First-principles data

H_i near the a-HfO2/1L-WSe2 interface, 0.4 Å into monolayer WSe2 from interface 2, bonded to 1 O in charge state +1 and to 2 Hf in charge state -1 | TASK (remark: one site in one model; shallow levels aren't counted) | stable charge across the gap of monolayer WSe2: 1 e